Computed values

MACE-MPA-0 (machine-learned potential) gives Cd4SO3 (space group Pm-3m) a V/N of 15 A^3/atom.
PET-MAD-S 1.6 (machine-learned potential) predicts that Ta substituting for Sc in Sc (space group Fm-3m) (1 in 27) has a substitutional energy of 0.7 eV.
rSCAN predicts that ordered Al0.5Ga0.5As0.75Sb0.25 (space group Pmm2) has a conduction-band effective mass of 0.15 m0.
PET-OMat-S+D3(BJ) (machine-learned potential) gives the neutral indium vacancy (site 1 of 2) in InS (space group R3m) (28-atom host supercell, S-rich regime) a formation energy E_f of 1.2 eV.
PET-OMat-S (machine-learned potential) predicts that Zn2Ni7CoLa2 (space group P-6m2) has a ΔE_f of -0.3 eV per atom.
DFT (LDA) predicts that a silicon substitutional on carbon (site 5 of 5) in ZrHfAl4C5 (space group Cm) (substitution level 1/15) has a density of states within about 0.4 eV of the Fermi energy of 0.181 states/eV per atom.
DFT-PBEsol predicts that Al2InP2As (space group P3m1) has a computed largest energy gap near the Fermi level of 1.268 eV and a computed HOMO-LUMO gap of 1.268 eV.
rev-vdW-DF2+U gives a (11-20)-oriented ordered Cd0.5Zn0.5Se0.5Te0.5 surface (space group R3m) (8.6 Å thick film) an electron affinity of 4.2 eV.